First-principles data

orthorhombic Ge4 Te9 in Pca21, orthorhombic by r2SCAN+rVV10 → calculated minimum direct band gap 0.73 eV, calculated band gap with SOC 0.64 eV
double perovskite Cs2LiLuCl6 by r2SCAN+rVV10 → highest Cl NQR frequency 5.09 MHz
monoclinic As2 In1 Li1 Sr1 in C2/m, monoclinic by r2SCAN+rVV10 → effective mass of electrons along the crystallographic b axis 0.088 m0, effective mass mn* for electrons 3° away from the a axis 0.13 m0, electron effective mass at 3° from the normal to the ab plane 0.19 m0
Y2Nb4Al3N3 in C2/c by r²SCAN → worst-axis resistivity scaling figure of merit ρ0 × λ 32.3 ×10⁻¹⁶ Ω m²